| compound | symmetry | functional | remark | highest Γ-point phonon frequency [cm-1] |
|---|---|---|---|---|
| Rh3Ni | Pm-3m | PET-OMat-S (machine-learned potential) | without LO-TO splitting | 219 |
| Au3Ag2 | P4/m | PET-OMAD-S (machine-learned potential) | without LO-TO splitting | 154 |
| Mg2Zn3SSe4 | R3m | PET-OMat-S (machine-learned potential) | without LO-TO splitting | 325 |
| WTi2VC4 | R3m | PBEsol | without LO-TO splitting | 730 |
| Hg2ZnSTe2 | I-4m2 | Stillinger-Weber (force field) | without LO-TO splitting | 332 |
| IrAlF6 | R-3 | PET-MAD-S 1.6 (machine-learned potential) | without LO-TO splitting | 639 |
| In5PAs2Sb2 | Imm2 | PET-OMat-S (machine-learned potential) | without LO-TO splitting | 288 |
| Pd2Au3In8 | Cmmm | PET-OMat-S (machine-learned potential) | without LO-TO splitting | 156 |
| MoRuIrO6 | P3m1 | PBEsol | without LO-TO splitting | 601 |
| Ag2CdSiSe2Te2 | Fmm2 | SevenNet-0 (machine-learned potential) | without LO-TO splitting | 361 |
| Ca3Au4Ge2 | C2/m | PBEsol | without LO-TO splitting | 224 |
| Sr2CaAu | Pnma | PBEsol | without LO-TO splitting | 178 |